Simulation summary

When the aqueous cleavage of the Si-H bond of Si(AsH2)(SiH3)(OH)-H (a cluster model of silicon with arsenic) by OH⁻ (3 additional explicit water molecules, 1 M etchant, associative mechanism) is calculated with ωB97M-V/SMD//B3LYP-D4 (remark: this method missed its lab check), the gas-phase electronic contribution to ΔG‡ at 25 °C is 69.5 kJ mol⁻¹, the continuum solvation contribution to the Gibbs energy of activation at 25 °C is -11.2 kJ mol⁻¹, the ZPE contribution to ΔG‡ at 25 °C is -10.2 kJ mol⁻¹, the thermal enthalpy contribution to the Gibbs free energy of activation at 25 °C is -5.0 kJ mol⁻¹ and the −TΔ‡S (25 °C) is 14.0 kJ mol⁻¹. We ran ωB97M-V/SMD//B3LYP-D4 on the aqueous scission of the silicon–oxygen bond in Si(OSiH3)(OH)2-OSiH3 (a molecular model for SiO2) by H3PO4 in the presence of H3O⁺ (associative route in 1 M pre-associated etchant with 3 extra explicit solvent waters) (remark: this method missed its lab check) and found that its gas-phase electronic contribution to ΔG‡ at 25 °C is -11.6 kJ mol⁻¹, its continuum solvation contribution to the Gibbs energy of activation at 25 °C is 0.1 kJ mol⁻¹, its ZPE contribution to ΔG‡ at 25 °C is 9.8 kJ mol⁻¹, its thermal enthalpy contribution to the Gibbs free energy of activation at 25 °C is -6.6 kJ mol⁻¹ and its −TΔ‡S (25 °C) is 73.4 kJ mol⁻¹. We ran ωB97M-V/SMD//B3LYP-D4 on the oxidation of the Si–H bond in the silicon cluster model SiH(SiH3)2–H by HO2⁻ in aqueous solution (stepwise oxidation mechanism, 3 additional explicit waters, etchant concentration 1 mol/L) (remark: this method missed its lab check; probably too high, as this functional overestimates saddles with a long O-O bond) and found that its gas-phase electronic contribution to ΔG‡ at 25 °C is -35.6 kJ mol⁻¹, its continuum solvation contribution to the Gibbs energy of activation at 25 °C is 70.8 kJ mol⁻¹, its ZPE contribution to ΔG‡ at 25 °C is 1.1 kJ mol⁻¹, its thermal enthalpy contribution to the Gibbs free energy of activation at 25 °C is 1.6 kJ mol⁻¹ and its −TΔ‡S (25 °C) is 47.6 kJ mol⁻¹. We ran ωB97M-V/SMD//B3LYP-D4 on aqueous-phase scission of the silicon–oxygen bond in Si(OH)3-OSiH3 (a molecular model for SiO2) by the OH⁻ ion (no further explicit waters, etchant at 1 mol/L, associative path) (remark: this method missed its lab check; with so few waters the separated reactants lie too high, so the etchant seems too reactive) and found that its gas-phase electronic contribution to ΔG‡ at 25 °C is 13.9 kJ mol⁻¹, its continuum solvation contribution to the Gibbs energy of activation at 25 °C is 34.1 kJ mol⁻¹, its ZPE contribution to ΔG‡ at 25 °C is -0.1 kJ mol⁻¹, its thermal enthalpy contribution to the Gibbs free energy of activation at 25 °C is -3.3 kJ mol⁻¹ and its −TΔ‡S (25 °C) is 8.3 kJ mol⁻¹. We ran ωB97M-V/SMD//B3LYP-D4 on F⁻-mediated aqueous Si–N bond hydrolysis in the Si(NHSiH3)3-NH2 cluster model of SiN_x (3 additional explicit water molecules, 1 M etchant, associative mechanism) (remark: this method missed its lab check; ωB97M-V's Si-N barriers are far below those from measured etch rates) and found that its gas-phase electronic contribution to ΔG‡ at 25 °C is 42.9 kJ mol⁻¹, its continuum solvation contribution to the Gibbs energy of activation at 25 °C is -12.2 kJ mol⁻¹, its ZPE contribution to ΔG‡ at 25 °C is 12.3 kJ mol⁻¹, its thermal enthalpy contribution to the Gibbs free energy of activation at 25 °C is -4.9 kJ mol⁻¹ and its −TΔ‡S (25 °C) is 65.8 kJ mol⁻¹. We ran ωB97M-V/SMD//B3LYP-D4 on the aqueous cleavage of the Si-O bond of Si(OSiH3)3-OSiH3 (a cluster model of SiO2) by OH⁻ (3 further explicit waters, etchant at 1 mol/L, associative path) (remark: this method missed its lab check) and found that its gas-phase electronic contribution to ΔG‡ at 25 °C is -98.0 kJ mol⁻¹, its continuum solvation contribution to the Gibbs energy of activation at 25 °C is 68.0 kJ mol⁻¹, its ZPE contribution to ΔG‡ at 25 °C is 16.4 kJ mol⁻¹, its thermal enthalpy contribution to the Gibbs free energy of activation at 25 °C is -6.3 kJ mol⁻¹ and its −TΔ‡S (25 °C) is 74.1 kJ mol⁻¹. We ran ωB97M-V/SMD//B3LYP-D4 on Ge–H bond scission by HF2⁻(aq) in the SiGe model cluster Ge(SiH3)F2–H (3 additional explicit water molecules, 1 M etchant, associative mechanism) (remark: this method missed its lab check; ωB97M-V's barriers for Ge and SiGe are far above those from measured etch rates) and found that its gas-phase electronic contribution to ΔG‡ at 25 °C is 16.3 kJ mol⁻¹, its continuum solvation contribution to the Gibbs energy of activation at 25 °C is 27.6 kJ mol⁻¹, its ZPE contribution to ΔG‡ at 25 °C is 4.0 kJ mol⁻¹, its thermal enthalpy contribution to the Gibbs free energy of activation at 25 °C is -1.2 kJ mol⁻¹ and its −TΔ‡S (25 °C) is 57.1 kJ mol⁻¹. We ran ωB97M-V/SMD//B3LYP-D4 on Si-Cl bond breaking in Si(OH)3-Cl (etch species: OH⁻, solvent: water) (direct reaction in 1 M etchant without forming an adduct, 3 extra explicit solvent waters) (remark: this method missed its lab check) and found that its gas-phase electronic contribution to ΔG‡ at 25 °C is 50.1 kJ mol⁻¹, its continuum solvation contribution to the Gibbs energy of activation at 25 °C is -4.8 kJ mol⁻¹, its ZPE contribution to ΔG‡ at 25 °C is -5.3 kJ mol⁻¹, its thermal enthalpy contribution to the Gibbs free energy of activation at 25 °C is 2.5 kJ mol⁻¹ and its −TΔ‡S (25 °C) is -6.3 kJ mol⁻¹.